fluorine-passivated α-Al2O3(0001) with 15.3 fluorine atoms per nm², reaction Al(OH)2* + F* + H2O(g) → Al(OH)3* + HF(g) at a top Al atom (originally bonded to 3 O and 3 F), 1.37 nm² cell
functional: rev-vdW-DF2//r²SCAN+rVV10
remark: not checked against measurements
reaction energy of the ligand's uptake: 0.31 eV